When tetragonal Fe in I4/mmm is calculated with WC, the DOS near EF (about ±0.4 eV) is 1.276 states/eV per atom and the largest atomic spin magnetic moment is 1.504 μB. Measurements on Fe (γ, Fm-3m) find an ordered moment of 0.7 μB (for Fe, neutron diffraction).